| Crystal | Case | Functional | Remark | Result |
|---|---|---|---|---|
| α-Ga₂O₃ (R-3c) with 1.56 at.% of the Ga sublattice occupied by Ce (6.5×10^20 cm^-3) | periodic array of neutral dopants, at the undoped r2SCAN lattice, no spin-orbit coupling | LAK on r2SCAN geometries | not checked against measurements; one dopant per cell can't show mixed charge states; dopant states pin the Fermi level, so the carrier count is an estimate | free-electron count per dopant 0.13 |
| α-Ga2O3 (R-3c) with Si on 3.12% of the Ga sites (1.3×10²¹ cm⁻³) | periodic array of neutral dopants, at the undoped r2SCAN lattice, no spin-orbit coupling | HSE06 on r2SCAN geometries | not checked against measurements | free-electron count per dopant 1; calculated band gap of the pristine host 4.616 eV |
| cubic ZnS (F-43m) with Br on 1.56% of the S sites (4.0×10²⁰ cm⁻³) | periodic array of neutral dopants, at the undoped r2SCAN lattice, no spin-orbit coupling | r2SCAN | not checked against measurements | free-electron count per dopant 1 |
| F-43m ZnSe with [I_Se] = 1.4×10²¹ cm⁻³ (6.25% of Se sites) | periodic array of neutral dopants, at the undoped r2SCAN lattice, no spin-orbit coupling | TASK on r2SCAN geometries | not checked against measurements | free-electron count per dopant 1 |
| phosphorus-doped R3m InGaZnO₄ with a dopant concentration of 1.4×10²¹ cm⁻³ (11.1% of the zinc sites) | crystal with Ga and Zn in separate layers, periodic array of neutral dopants, at the undoped r2SCAN lattice, site symmetry m, no spin-orbit coupling | TASK on r2SCAN geometries | not checked against measurements; the host is distorted throughout the cell; another form is close in energy, and other methods may prefer it; one dopant per cell can't show mixed charge states | free-electron count per dopant 1 |
| Zn₂SnO₄ (P₄₁₂₂) with a 3.12% Al fraction on the Zn sublattice (7.7×10²⁰ cm⁻³) | periodic array of neutral dopants, site beside 6 O, at the undoped r2SCAN lattice, no spin-orbit coupling | LAK on r2SCAN geometries | not checked against measurements | free-electron count per dopant 1 |